MgV2O6 (Cmce) was studied in HSE06, where its calculated energy band gap equals 4.33 eV.
Ba2LuTaO6 (Fm-3m) (no spin) was studied in HSE06, where its calculated energy band gap equals 5.07 eV.
Within r2SCAN+rVV10, Al(NO3)2F (P-1) is found to have a calculated energy band gap of 3.84 eV.
YAlAs2 (I4/mcm) was studied in r2SCAN+rVV10, where its calculated energy band gap equals 0.00 eV.
ScV6O8 (I-42m) was studied in r²SCAN, where its calculated energy band gap equals 0.00 eV.
Within HSE06, Y2MnFeO6 (P21/c) is found to have a calculated energy band gap of 2.21 eV.
Within HSE06, aluminum phosphate (P21) is found to have a calculated energy band gap of 7.43 eV. In the lab, AlPO4 (phase not stated) shows an optical gap of 8.1 eV.
CuHgFeS3 (C2) was studied in r²SCAN, where its calculated energy band gap equals 0.36 eV.